Simulation summary

Within r2SCAN meta-GGA, an O atom (bonded to 1 In and 3 Zn; 3.50 Å from the defect) at interstitial H (charge +1; as a hydroxyl; nearest metals Zn at 2.4 Å, Zn at 2.4 Å, In at 2.5 Å, Ga at 2.6 Å and Ga at 2.9 Å) in amorphous phase of InGaZnO4 (3 K/ps quench) (remark: such values missed their lab check; a learned potential made the glass; includes a lasting rearrangement of the glass; the sign means little, as η is near 1) is found to have a NQCC C_Q for ¹⁷O of -2.14 MHz and an electric field gradient asymmetry parameter of 0.97.